First-principles data

Cu2PtNiAl4 (P4/mmm); r2SCAN; elastic stiffness coefficient c33 189.7 GPa; elastic stiffness coefficient c44 112.0 GPa; Pt3NiAl4–Cu3NiAl4 mixing energy (P4/mmm endmembers as reference) -29.78 meV/atom; Voigt-Reuss-Hill Poisson ratio ν_VRH 0.333; speed of sound (longitudinal, polycrystalline) 5.623 km/s; aggregate shear-wave velocity V_S 2.813 km/s
ZrPdIn5 (P4/mmm, no. 123); HSE06; elastic stiffness coefficient c33 125.4 GPa; elastic stiffness coefficient c44 21.30 GPa; Voigt-Reuss-Hill Poisson ratio ν_VRH 0.368
ZrTa2Nb3 (P4/mmm, no. 123); PBEsol; elastic stiffness coefficient c33 221.2 GPa; elastic stiffness coefficient c44 33.98 GPa; Voigt-Reuss-Hill Poisson ratio ν_VRH 0.389; speed of sound (longitudinal, polycrystalline) 4.396 km/s; aggregate shear-wave velocity V_S 1.873 km/s; elastic Debye temperature θ_D 239.3 K
La8GeSe4S3 (R-3m, no. 166); HSE06; elastic stiffness coefficient c33 108.8 GPa; elastic stiffness coefficient c44 61.25 GPa; Voigt-Reuss-Hill Poisson ratio ν_VRH 0.266
MgLa2P2 (P4/mbm, no. 127); PBEsol; elastic stiffness coefficient c33 149.2 GPa; elastic stiffness coefficient c44 57.95 GPa; Voigt-Reuss-Hill Poisson ratio ν_VRH 0.236; speed of sound (longitudinal, polycrystalline) 5.113 km/s; aggregate shear-wave velocity V_S 3.006 km/s; elastic Debye temperature θ_D 347.0 K
Y4Ge2N (I4/mmm, no. 139); PBEsol; elastic stiffness coefficient c33 160.0 GPa; elastic stiffness coefficient c44 34.48 GPa; Voigt-Reuss-Hill Poisson ratio ν_VRH 0.264; speed of sound (longitudinal, polycrystalline) 5.306 km/s; aggregate shear-wave velocity V_S 3.004 km/s; elastic Debye temperature θ_D 353.9 K
Y3Ir2In4 (P-6); HISS; elastic stiffness coefficient c33 108.6 GPa; elastic stiffness coefficient c44 68.09 GPa; Voigt-Reuss-Hill Poisson ratio ν_VRH 0.315
PtNi2Cu5 (I4/mmm); PBEsol; elastic stiffness coefficient c33 238.2 GPa; elastic stiffness coefficient c44 110.2 GPa; Voigt-Reuss-Hill Poisson ratio ν_VRH 0.347; speed of sound (longitudinal, polycrystalline) 5.054 km/s; aggregate shear-wave velocity V_S 2.444 km/s; elastic Debye temperature θ_D 361.6 K